Calculated properties

With MACE-MPA-0 (machine-learned potential), we obtain for InCu3O2 (Cmce) (remark: doubtful: it relaxed to a cell whose proportions differ from the given one's by over 8%) a formation energy of -0.53 eV/atom.
Calculations on Al5N4P (Imm2) with r²SCAN yield a formation energy of -1.31 eV/atom.
Calculations on LiVF4 (Cmmm) with WC yield a formation energy of -3.01 eV/atom.
With SevenNet-0 (machine-learned potential), we obtain for HfTiGe2O8 (Imm2) a formation energy of -2.42 eV/atom.